Relaxed structures from a DFT study of these cases, among others:
- the reaction HF(g) → HF(surface, split or whole) on a rearranged form of amorphous SiO2 with free OH, after adsorbing 0.7 HF per nm²
- the removal of one surface atom as H2O(g) on a rearranged form of amorphous SiO2 with free OH, after adsorbing 0.7 HF per nm²
- a rearranged form of amorphous SiO2 with free OH, after adsorbing 1.4 HF per nm²
- the reaction HF(g) → HF(surface, split or whole) on a rearranged form of amorphous SiO2 with free OH, after adsorbing 2.8 HF per nm²
- the removal of one surface atom as H2O(g) on a rearranged form of amorphous SiO2 with free OH, after adsorbing 2.8 HF per nm²
- the reaction HF(g) → HF(surface, split or whole) on a rearranged form of amorphous SiO2 with free OH, after adsorbing 4.1 HF per nm²
- the removal of one surface atom as SiF4(g) on a rearranged form of amorphous SiO2 with free OH, after adsorbing 4.1 HF per nm²
- the removal of one surface atom as H2O(g) on a rearranged form of amorphous SiO2 with free OH, after adsorbing 4.1 HF per nm²

They can include metastable forms and reference structures, such as a clean host or a free molecule. Learned potentials proposed many of the starting structures, and made any amorphous part.

The surface at one coverage (F6H14O58Si29), relaxed in r2SCAN+rVV10 with the first 34 atoms held:
107
Lattice="12.0481 0 0 -0.1842 12.0409 0 0 0 30" pbc="T T F"
H 6.495 8.504 2
H 1.397 2.37 2.221
H 5.891 4.253 2.189
H 11.44 11.547 2.236
O 0.269 11.591 2.618
O 0.771 2.226 2.933
O 8.161 3.645 3.092
H 10.633 4.226 3.212
Si 6.606 3.958 3.436
Si 6.571 8.685 3.449
Si 0.771 0.764 3.654
O 7.192 10.182 3.744
H 2.94 4.14 3.884
Si 9.444 3.98 4.027
O 5.941 2.668 4.147
O 7.549 7.546 4.092
O 5.076 8.57 4.086
O 2.237 0.405 4.21
O 6.488 5.182 4.481
O 9.145 0.083 4.704
O 11.695 0.874 4.784
O 9.067 5.368 4.81
O 3.884 10.753 4.875
O 9.703 2.679 4.951
Si 7.654 6.183 4.968
Si 7.948 10.878 5
Si 3.326 0.06 5.347
Si 10.2 1.178 5.301
Si 4.285 9.267 5.312
O 8.806 9.659 5.647
O 2.968 8.441 5.835
O 6.863 11.426 6.101
O 5.329 9.28 6.562
O 2.308 11.819 6.685
Si 2.871 4.252 5.335
O 4.444 1.174 5.643
Si 5.292 2.542 5.625
O 2.695 5.83 5.602
O 1.655 3.423 6.03
O 4.275 3.748 5.97
O 7.452 6.431 6.545
Si 2.984 7.023 6.621
O 6.493 2.614 6.688
O 10.232 1.079 6.914
Si 9.198 9.604 7.234
O 4.468 6.9 7.279
Si 1.063 3.221 7.533
O 11.498 3.306 7.496
O 10.668 10.201 7.514
O 9.162 8.064 7.706
Si 6.987 11.537 7.72
O 8.88 3.177 7.827
O 1.872 6.991 7.789
Si 5.185 8.252 7.839
Si 10.275 2.346 7.942
Si 7.907 7.075 7.944
Si 7.422 2.5 7.999
O 1.536 1.796 8.12
O 8.09 10.419 8.111
Si 2.058 0.266 8.153
O 7.705 0.928 8.233
O 5.553 11.35 8.441
O 1.586 4.43 8.47
O 6.619 7.911 8.487
O 0.723 11.319 8.678
Si 11.443 10.454 8.92
Si 1.54 5.949 8.975
O 4.22 8.836 8.997
O 3.324 0.159 9.138
O 8.349 6.015 9.067
O 6.671 3.165 9.26
O 10.521 1.796 9.427
O 11.809 9.008 9.533
F 4.111 3.284 9.602
O 0.126 6.372 9.603
Si 4.618 11.864 9.67
O 10.481 11.231 9.953
F 2.646 6.088 10.102
Si 5.454 2.756 10.246
O 5.399 1.149 10.359
Si 11.57 7.663 10.377
Si 10.362 0.653 10.562
Si 8.918 6.178 10.579
O 10.012 7.371 10.648
Si 4.19 9.123 10.591
O 4.557 10.687 10.781
O 8.912 0.613 11.236
O 9.533 4.832 11.157
H 6.137 8.126 11.208
O 2.711 8.833 11.166
F 7.677 6.693 11.443
O 5.195 8.148 11.416
F 11.483 0.986 11.628
H 9.013 4.15 11.633
H 8.61 1.401 11.727
O 5.681 3.386 11.702
O 0.317 7.84 11.782
H 5.291 4.279 11.983
H 4.976 6.443 12.125
H 7.198 3.114 12.341
Si 1.737 8.326 12.332
O 8.16 2.938 12.502
O 4.786 5.596 12.565
H 3.85 5.648 12.785
F 2.411 7.123 13.104
F 1.528 9.465 13.387
H 8.292 2.95 13.454

The surface at one coverage (F8H16O58Si29), relaxed in r2SCAN+rVV10 with the first 34 atoms held:
111
Lattice="12.0481 0 0 -0.1842 12.0409 0 0 0 30" pbc="T T F"
H 6.495 8.504 2
H 1.397 2.37 2.221
H 5.891 4.253 2.189
H 11.44 11.547 2.236
O 0.269 11.591 2.618
O 0.771 2.226 2.933
O 8.161 3.645 3.092
H 10.633 4.226 3.212
Si 6.606 3.958 3.436
Si 6.571 8.685 3.449
Si 0.771 0.764 3.654
O 7.192 10.182 3.744
H 2.94 4.14 3.884
Si 9.444 3.98 4.027
O 5.941 2.668 4.147
O 7.549 7.546 4.092
O 5.076 8.57 4.086
O 2.237 0.405 4.21
O 6.488 5.182 4.481
O 9.145 0.083 4.704
O 11.695 0.874 4.784
O 9.067 5.368 4.81
O 3.884 10.753 4.875
O 9.703 2.679 4.951
Si 7.654 6.183 4.968
Si 7.948 10.878 5
Si 3.326 0.06 5.347
Si 10.2 1.178 5.301
Si 4.285 9.267 5.312
O 8.806 9.659 5.647
O 2.968 8.441 5.835
O 6.863 11.426 6.101
O 5.329 9.28 6.562
O 2.308 11.819 6.685
Si 2.933 4.252 5.346
O 4.447 1.17 5.642
Si 5.324 2.519 5.632
O 2.781 5.821 5.683
O 1.727 3.368 5.999
O 4.332 3.744 5.986
O 7.32 6.439 6.525
O 6.558 2.554 6.657
Si 2.857 7.068 6.681
O 10.241 1.079 6.922
Si 9.14 9.527 7.264
Si 1.176 3.179 7.516
O 11.607 3.229 7.483
O 1.55 7.007 7.649
O 4.193 7.065 7.608
O 10.634 10.005 7.635
O 9.007 7.987 7.715
Si 6.999 11.549 7.717
O 8.907 3.175 7.838
Si 10.315 2.354 7.942
Si 5.05 8.41 7.933
Si 7.441 2.479 8.002
Si 7.709 7.064 7.955
O 8.054 10.394 8.114
Si 2.063 0.235 8.158
O 1.785 1.837 8.191
O 7.758 0.914 8.265
O 1.703 4.449 8.376
O 5.548 11.446 8.403
O 6.467 7.948 8.533
O 0.524 11.525 8.509
Si 1.289 5.932 8.823
O 4.178 9.336 8.946
O 8.026 5.93 9.047
Si 11.386 10.545 8.96
O 6.583 3.126 9.188
O 3.056 11.826 9.182
O 11.825 5.988 9.373
Si 4.372 10.903 9.359
O 10.558 1.934 9.466
O 0.003 9.316 9.793
O 10.396 11.394 9.897
F 2.222 6.308 10.052
Si 10.619 0.8 10.618
F 9.452 9.018 10.615
Si 6.188 3.57 10.687
Si 8.218 5.816 10.653
O 4.731 4.251 10.774
H 3.905 3.72 10.871
Si 11.281 5.95 10.899
O 4.783 10.972 10.914
H 1.848 2.297 11.032
O 9.766 5.469 10.957
H 8.871 8.344 10.991
O 7.263 4.655 11.215
O 2.377 3.064 11.286
Si 0.128 8.822 11.31
O 0.008 1.083 11.353
O 7.951 7.225 11.409
H 7.078 7.683 11.534
F 6.261 2.285 11.596
H 1.732 3.689 11.635
H 4.341 5.956 11.563
H 3.246 7.038 11.647
O 11.537 7.375 11.599
F 1.679 8.703 11.625
H 8.727 0.257 11.698
O 9.408 0.936 11.666
F 0.086 4.878 11.697
O 5.805 8.638 11.799
H 5.057 7.948 11.896
O 4.102 6.789 12.012
Si 5.672 10.219 12.021
F 7.139 10.81 11.959
H 0.108 0.693 12.226
F 11.625 9.878 12.332
F 5.077 10.573 13.427

The surface at one coverage (F8H16O58Si29), relaxed in r2SCAN+rVV10 with the first 34 atoms held:
111
Lattice="12.0481 0 0 -0.1842 12.0409 0 0 0 30" pbc="T T F"
H 6.495 8.504 2
H 1.397 2.37 2.221
H 5.891 4.253 2.189
H 11.44 11.547 2.236
O 0.269 11.591 2.618
O 0.771 2.226 2.933
O 8.161 3.645 3.092
H 10.633 4.226 3.212
Si 6.606 3.958 3.436
Si 6.571 8.685 3.449
Si 0.771 0.764 3.654
O 7.192 10.182 3.744
H 2.94 4.14 3.884
Si 9.444 3.98 4.027
O 5.941 2.668 4.147
O 7.549 7.546 4.092
O 5.076 8.57 4.086
O 2.237 0.405 4.21
O 6.488 5.182 4.481
O 9.145 0.083 4.704
O 11.695 0.874 4.784
O 9.067 5.368 4.81
O 3.884 10.753 4.875
O 9.703 2.679 4.951
Si 7.654 6.183 4.968
Si 7.948 10.878 5
Si 3.326 0.06 5.347
Si 10.2 1.178 5.301
Si 4.285 9.267 5.312
O 8.806 9.659 5.647
O 2.968 8.441 5.835
O 6.863 11.426 6.101
O 5.329 9.28 6.562
O 2.308 11.819 6.685
Si 2.939 4.259 5.36
O 4.454 1.167 5.646
Si 5.334 2.517 5.641
O 2.829 5.84 5.639
O 4.344 3.744 5.984
O 1.749 3.439 6.115
O 7.354 6.442 6.53
O 6.548 2.566 6.702
Si 2.928 7.053 6.675
O 10.243 1.061 6.911
Si 9.165 9.552 7.239
O 11.59 3.231 7.512
O 4.311 7.036 7.536
Si 1.159 3.198 7.616
O 10.637 10.105 7.56
O 1.71 6.944 7.726
O 9.076 8.01 7.697
Si 7.006 11.524 7.715
O 8.931 3.139 7.877
Si 7.773 7.087 7.939
Si 5.105 8.393 7.925
Si 10.337 2.309 7.958
Si 7.469 2.447 8.024
O 8.066 10.374 8.116
Si 2.051 0.194 8.175
O 1.703 1.782 8.212
O 7.775 0.88 8.257
O 5.567 11.413 8.412
O 6.539 7.969 8.521
O 1.606 4.423 8.576
O 0.606 11.355 8.629
O 4.207 9.29 8.949
Si 1.555 5.973 9.023
O 8.162 5.974 9.039
Si 11.397 10.416 8.961
O 3.092 11.816 9.153
O 6.689 3.063 9.29
Si 4.377 10.862 9.348
O 10.635 1.757 9.426
O 11.824 8.999 9.615
O 0.169 6.378 9.733
O 10.42 11.195 9.987
O 2.771 6.22 10.051
F 4.352 3.194 10.347
Si 8.921 6.062 10.452
O 9.928 7.311 10.513
Si 11.514 7.652 10.45
Si 10.503 0.657 10.597
Si 5.856 2.841 10.638
F 9.654 4.704 10.723
O 4.779 10.932 10.907
F 5.003 7.132 11.004
O 5.947 1.343 11.191
O 9.157 0.927 11.402
Si 3.527 6.687 11.375
F 11.774 0.864 11.513
F 7.854 6.266 11.592
H 8.572 0.227 11.747
F 6.383 3.841 11.722
Si 5.592 11.94 11.866
O -0.082 7.82 11.997
H 6.82 8.142 12.026
O 2.745 7.902 12.083
H 0.868 7.953 12.177
O 7.039 11.337 12.222
F 3.693 5.46 12.343
H 7.102 10.351 12.367
H 3.297 8.438 12.721
O 7.049 8.767 12.725
H 10.338 8.053 13.146
H 7.931 8.47 13.057
F 4.911 0.041 13.187
O 9.506 8.043 13.646
H 5.321 8.979 13.553
O 4.38 9.14 13.741
H 4.298 10.093 13.863
H 9.532 7.229 14.156

The surface at one coverage (F8H16O58Si29), relaxed in r2SCAN+rVV10 with the first 34 atoms held:
111
Lattice="12.0481 0 0 -0.1842 12.0409 0 0 0 30" pbc="T T F"
H 6.495 8.504 2
H 1.397 2.37 2.221
H 5.891 4.253 2.189
H 11.44 11.547 2.236
O 0.269 11.591 2.618
O 0.771 2.226 2.933
O 8.161 3.645 3.092
H 10.633 4.226 3.212
Si 6.606 3.958 3.436
Si 6.571 8.685 3.449
Si 0.771 0.764 3.654
O 7.192 10.182 3.744
H 2.94 4.14 3.884
Si 9.444 3.98 4.027
O 5.941 2.668 4.147
O 7.549 7.546 4.092
O 5.076 8.57 4.086
O 2.237 0.405 4.21
O 6.488 5.182 4.481
O 9.145 0.083 4.704
O 11.695 0.874 4.784
O 9.067 5.368 4.81
O 3.884 10.753 4.875
O 9.703 2.679 4.951
Si 7.654 6.183 4.968
Si 7.948 10.878 5
Si 3.326 0.06 5.347
Si 10.2 1.178 5.301
Si 4.285 9.267 5.312
O 8.806 9.659 5.647
O 2.968 8.441 5.835
O 6.863 11.426 6.101
O 5.329 9.28 6.562
O 2.308 11.819 6.685
Si 2.874 4.275 5.335
O 4.444 1.171 5.636
Si 5.283 2.538 5.619
O 2.731 5.851 5.61
O 1.628 3.487 6.023
O 4.265 3.739 5.973
O 7.421 6.456 6.517
Si 2.982 7.04 6.646
O 6.491 2.594 6.677
O 10.22 1.098 6.919
Si 9.186 9.586 7.247
O 4.451 6.927 7.334
Si 1.015 3.276 7.513
O 11.445 3.365 7.457
O 10.661 10.168 7.555
O 9.155 8.042 7.731
Si 6.974 11.542 7.725
O 8.853 3.221 7.829
O 1.843 7.002 7.79
Si 10.26 2.375 7.925
Si 7.903 7.042 7.931
Si 5.211 8.268 7.868
Si 7.396 2.493 7.999
Si 2.036 0.321 8.128
O 1.448 1.827 8.06
O 8.072 10.413 8.101
O 7.728 0.934 8.239
O 5.522 11.425 8.423
O 1.5 4.463 8.493
H 8.585 4.986 8.502
O 6.643 7.875 8.502
O 0.717 11.363 8.67
O 8.313 5.824 8.917
Si 11.453 10.481 8.941
Si 1.525 5.984 9.004
O 3.315 0.326 9.089
O 4.313 8.889 9.052
O 6.678 3.228 9.231
O 10.493 1.871 9.428
F 4.121 3.364 9.479
O 11.875 9.084 9.625
Si 4.59 11.978 9.647
O 0.151 6.455 9.697
O 10.477 11.293 9.94
F 2.679 6.078 10.079
Si 5.431 2.861 10.212
O 5.399 1.254 10.328
Si 11.717 7.766 10.528
Si 10.419 0.716 10.562
H 8.376 5.521 10.614
Si 4.37 9.24 10.637
O 4.417 10.843 10.771
F 7.277 10.785 10.919
O 10.188 7.564 10.987
H 7.861 11.529 11.131
O 8.997 0.688 11.314
O 3.009 8.691 11.296
O 5.613 8.535 11.397
H 6.429 9.05 11.472
F 11.588 1.055 11.563
O 8.6 5.5 11.569
O 5.607 3.495 11.661
H 8.657 1.531 11.783
H 5.469 4.47 11.873
O 0.571 7.903 11.862
H 5.539 6.767 12.02
Si 9.26 6.868 12.104
H 8.55 3.654 12.231
H 7.209 2.951 12.379
O 5.245 5.918 12.391
O 8.168 2.795 12.472
F 8.157 7.921 12.498
Si 2.021 8.22 12.451
H 4.355 6.079 12.723
F 2.597 6.919 13.139
F 10.079 6.536 13.398
F 1.904 9.307 13.572
